Computed values

Task: estimate the DFT (r2SCAN) result for Al2K2O3F2 (C2/m).
Answer: atomic volume 15.5 A^3/atom